1. Ca8Y7Bi8MoSe32 in C2/m: HSEsol density ρ 5.56 g/cc, formation energy with respect to competing phases 55 meV/atom